DFT results

tetragonal Pd5AgP [P4/mmm, no. 123], silver-site mercury, on 1 of 4 sublattice sites by BEEF-vdW -> density of electronic states g(E) within roughly 0.4 eV on either side of the Fermi level 0.499 states/eV per atom
tetragonal Ta3W4 [I4/mmm, no. 139] by EAM (force field) (remark: without LO-TO splitting) -> highest Γ-point phonon frequency 176 cm⁻¹
vacancy-ordered double perovskite Cs2TeBr6 [Fm-3m] by HSE -> theoretical lowest direct bandgap 3.024 eV
trigonal Ni4Ag3In3 [P-3m1, no. 164], indium-site gallium (11-fold site), on 1 of 9 sublattice sites by PET-OMAD-S (machine-learned potential) -> substitution energy -0.09 eV
triclinic ordered Sn0.3125Ge0.375Si0.3125 [P1, no. 1], neutral tin monovacancy (site 1 of 5), 32-atom supercell, referenced to the pure elements by GGA-PBEsol (remark: doubtful) -> formation energy E_f 2.07 eV
Hf3Ti2Se10, In substituting for Hf (site 2 of 2) in a sheet, 1 in 6 by r²SCAN -> electron work function 6.01 eV
tetragonal Ir4Ni5 [I4/mmm, no. 139], (110) face, 5.5 Å thick film by r2SCAN+rVV10 -> electron work function 5.27 eV
hexagonal Ca5Ir3O12 [P-62m, no. 189], calcium-site strontium (6-fold site), on 1 of 10 sublattice sites by GGA-PBEsol -> substitution energy 0.30 eV
tetragonal AuAg2SiSe4 [I-42m, no. 121], (100) face, 5.8 Å thick film by HSE -> theoretical E_g 0.00 eV
monoclinic Ta3V2C5 [C2/m, no. 12], carbon-site germanium (next to 3 Ta and 3 V), on 1 of 15 sublattice sites by r2SCAN+SOC (remark: doubtful: it includes the strain energy of another functional's geometry) -> substitution energy 3.07 eV
trigonal Ir2RhCo3 [P3m1, no. 156], (11-20) face, 3.9 Å thick film by vdW-DF-C09 -> electron work function 4.49 eV
tetragonal CaPd2GeSi [I4mm, no. 107], silicon-site tin, on 1 of 5 sublattice sites by r2SCAN+SOC -> density of electronic states g(E) within roughly 0.4 eV on either side of the Fermi level 0.479 states/eV per atom
orthorhombic SrHfO3 [Cmcm, no. 63], strontium-site yttrium (8-fold site), on 1 of 8 sublattice sites by HSE -> theoretical gap between the highest occupied and lowest unoccupied levels 0.000 eV
DyAlO3 [Pnma] by HISS -> magnetic moment 1.00 Bohr magnetons per atom
tetragonal VGe2 [I4/mmm, no. 139], neutral vanadium monovacancy, calculated in a cell of 27 atoms by HSEsol -> density of electronic states g(E) within roughly 0.4 eV on either side of the Fermi level 0.453 states/eV per atom
Ba2Ti13O22 [Cmce], C substituting for O (site 5 of 7), 1 in 44 by DFT-LDA (remark: doubtful: it includes the strain energy of another functional's geometry) -> substitution energy 5.80 eV